At the a mean-field microkinetic model on RPBE//rev-vdW-DF2 (worse than guessing on published processes) level, Ir thermal ALD process IrH(CO)4/O2/NH3 on Ir(111) (doses: 10 Pa for 2 s then 100 Pa for 10 s then 100 Pa for 10 s, with 5 s purges) (remark: this model missed its lab check; the model has no sink for the precursor's carbon, so any that stays limits growth; etching; that may be false, as this functional puts deposition too far uphill; etching may be this functional's error) shows a net GPC (Ir, 100 °C) of -33 atoms/nm².
At the a mean-field microkinetic model on optB88-vdW//rev-vdW-DF2 (worse than guessing on published processes) level, thermal ALD of IrSi on Si-terminated IrSi(011) (axes b < a < c) from Ir(Me-amd)(CO)2, then SiH4 (doses: 10 Pa for 2 s then 100 Pa for 10 s, with 5 s purges, Me-amd: N,N'-dimethylacetamidinate) (remark: this model missed its lab check; growth from the precursor alone may be false; the precursor already loosens a ligand as it lands; the model has no sink for the precursor's carbon, so any that stays limits growth; unlimited, CVD-like growth from an endless supply of gas, off the film's composition, with solid C favoured) shows a net GPC (Ir, 400 °C) of 13000 atoms/nm² and a net GPC (Si, 400 °C) of 22000 atoms/nm².